Simulation summary

The etch step (*Ge)2GeI2 + I(g) → (*Ge)GeI3 + *Ge• (I• breaking the Ge-Ge back bond; once the site has reacted with 1 HI) on Ge(111):H with one H per top Ge (1.25 nm² supercell) was studied in r²SCAN+rVV10 (remark: not checked against measurements; its electronic state is in doubt; without the halogen atom's spin-orbit coupling), where its energy change from the separated reactants to the product equals -0.62 eV. The etch step (*N)SiF3 + HF(g) → *NH + SiF4(g) (HF breaking the last Si-N back bond, with a neighbouring group of the surface as the proton's relay; once the site has reacted with 2 HF) on amorphous Si3N4 with 4.3 NH2 and 4.3 NH per nm² (at the Si that starts bonded to F at 1.58, F at 1.58, F at 1.58 and N at 1.67 Å, whose 1.67 Å bond breaks, 1.16 nm² cell) was studied in HSE06-D3(BJ)//r²SCAN+rVV10 (remark: not checked against measurements; its edge-sharing tetrahedra may be unusually reactive; one patch of a glass that a learned potential made; one site of one small amorphous model; the surface is metastable, as it has a lower form), where its reaction energy ΔEr (free reactants → free products) equals 0.23 eV. Within RPBE//rev-vdW-DF2, the reaction CHCHC* → CHC* + CH* on Ir(211) precovered with 5.5 O per nm² (1.09 nm² cell) (remark: not checked against measurements) is found to have an energy change of the surface reaction, each species adsorbed on its own of -0.52 eV. Within optB88-vdW//rev-vdW-DF2, dissociation of adsorbed SiH3Cl into SiH2Cl* and H* on the Ni/Si-terminated (111) surface of NiSi at a Cp precoverage of 1.9 nm⁻² (supercell area of 1.54 nm²) (remark: not checked against measurements; an adsorbed state may be short-lived) is found to have an energy change of the surface reaction, each species adsorbed on its own of -1.39 eV. MoO2I2* → MoO2I* + I* on Mo(111) was studied in RPBE//rev-vdW-DF2 (remark: this method puts whole depositions too far uphill; a bond is so stretched that an adsorbate may be little more than its pieces; a pose with a barely broken bond is lower), where its energy change of the surface reaction, each species adsorbed on its own equals -0.24 eV. AlHCl* dissociation to AlH* + Cl* on the (110) face of Al-terminated D0₂₃ (ZrAl3-type) ZrAl3 was studied in r²SCAN+rVV10//rev-vdW-DF2 (remark: this method puts whole depositions too far uphill), where its energy change of the surface reaction, each species adsorbed on its own equals -0.06 eV. the reaction SiHF3* → SiHF2* + F* on Si-terminated HfSi(210) (axes b < c < a) was studied in r²SCAN+rVV10//rev-vdW-DF2 (remark: not checked against measurements), where its energy change of the surface reaction, each species adsorbed on its own equals 0.04 eV. NiCl2* → NiCl* + Cl* on I-precovered, Si-terminated NiSi2(111) (6.1 I/nm²) (supercell area of 1.15 nm²) was studied in rev-vdW-DF2 (remark: this method puts whole depositions too far uphill; a bond is so stretched that an adsorbate may be little more than its pieces; an adsorbed state may be short-lived), where its energy change of the surface reaction, each species adsorbed on its own equals -0.32 eV. Within r²SCAN+rVV10//rev-vdW-DF2, the reaction Ti(CH2)(CH3)Cp2* → Ti(CH3)Cp2* + CH2* on N/Ti-terminated TiN(100) (remark: this method puts whole depositions too far uphill) is found to have an energy change of the surface reaction, each species adsorbed on its own of 0.19 eV. the fragmentation of surface-bound Mo(cyclo[CCHCHCHCHCH]) into Mo and cyclo[CCHCHCHCHCH] adsorbates on silicon-terminated Mo5Si3(110) was studied in rev-vdW-DF2 (remark: this method puts whole depositions too far uphill), where its energy change of the surface reaction, each species adsorbed on its own equals 1.47 eV. The reaction Si-O + H2 → Si-H + H-O of one molecule with one Si-O bond in SiO2 (amorphous, densified) (arithmetic mean across 3 typical bonds) was studied in r²SCAN+rVV10 (remark: this method missed its lab check on reaction energies; the glass is a bond-switching model), where its energy of reaction from the separated gas molecule and glass, negative when energetically favored equals 1.86 eV. Ni(CH2CHCH2)2* → Ni(CH2CHCH2)* + CH2CHCH2* on Al-terminated Ni2Al3(10-11) was studied in optB88-vdW//rev-vdW-DF2 (remark: this method puts whole depositions too far uphill), where its energy change of the surface reaction, each species adsorbed on its own equals -0.88 eV.